* Mo(110), with half a layer of O in threefold hollows (2×1), surface Mo atom (bonded to H, O and 10 Mo; 1.1 Å below the adsorbate-free surface's top heavy atom; one of 2 alike) beside intact adsorbed trisilylamine, coverage 0.89 per nm²: RPBE ΔSCF on r²SCAN+rVV10 geometries (remark: its lab check passed, but had no case like this; at best metastable, as a reacted form is lower) Fermi-referenced Mo 3d5/2 XPS binding energy calibrated to a single measured peak 227.98 eV, Mo 3d5/2 core-level shift with respect to the substrate line 0.09 eV